Computed values

hydrogen at a Σ19 [1-10](116) symmetrical tilt grain boundary in body-centered cubic molybdenum, interstitial segregant, 1.63 atoms/nm² of boundary by r2SCAN + Landauer transport (remark: this method missed its lab check on pure metals' clean boundaries; may not be converged) → impurity-induced excess boundary resistance (resistance × area) -0.016 fΩ m², RA 0.835 fΩ m², average probability of electron reflection 50.8 %, Landauer conductance divided by cross-sectional area 0.6078 ×10¹⁵ S/m²